r²SCAN predicts that Ce<sub>3</sub>EuErN<sub>5</sub> (#164) has a volume of 15.8 A^3/atom.
r²SCAN predicts that Mn<sub>4</sub>Ni<sub>2</sub>Cu<sub>2</sub>N (#139) has a volume of 11.8 A^3/atom.
r²SCAN gives Li<sub>2</sub>PdS<sub>2</sub> (#71) a volume of 18.3 A^3/atom.
r²SCAN predicts that Hf5Fe2Cu (Cm) has a volume of 18.0 A^3/atom.
r²SCAN predicts that CaAgSe2 (C2/m) has a volume of 23.8 A^3/atom.
HSE predicts that CsCoO<sub>2</sub> (#19) has a volume of 18.1 A^3/atom.
r2SCAN+rVV10 predicts that Mn<sub>5</sub>CP<sub>2</sub> (#63) has a volume of 12.9 A^3/atom.
r²SCAN predicts that Fe<sub>2</sub>CoSn (#63) has a volume of 14.1 A^3/atom.
r2SCAN+U gives Cu<sub>2</sub>CoScO<sub>5</sub> (#15) a volume of 10.8 A^3/atom.
r2SCAN+U gives Ca<sub>2</sub>NiMoO<sub>6</sub> (#14) a volume of 11.4 A^3/atom.
r²SCAN gives La<sub>2</sub>YCuO<sub>5</sub> (#11) a volume of 16.3 A^3/atom.
r²SCAN gives ordered Ta<sub>0.5</sub>Nb<sub>0.5</sub>O<sub>2</sub> (#7) a volume of 11.7 A^3/atom.
r2SCAN+rVV10 predicts that Ag₅SbPON (P1) has a volume of 16.9 A^3/atom.
r2SCAN+rVV10 gives RuSnSi2As5 (Cmce) a volume of 20.4 A^3/atom.
r2SCAN+U predicts that double perovskite La<sub>2</sub>FeIrO<sub>6</sub> has a volume of 12.5 A^3/atom.
r²SCAN predicts that Li<sub>2</sub>BaGe (#59) has a volume of 25.1 A^3/atom.